r2SCAN+rVV10 shifted to the HSE06 gap run on C₅H₃Ag₂N₃O₅ in P2₁/c finished: E_onset (direct absorption, α = 1/μm) = 3.07 eV, calculated energy difference ΔE (absorption onset minus band gap) = 0.04 eV, E_onset (direct absorption, α = 10/μm) = 4.17 eV, direct optical absorption coefficient α at λ = 589 nm = 0.00 per μm, maximum theoretical PV efficiency for a 0.5-micrometer-thick absorber (direct absorption only) = 3.1 %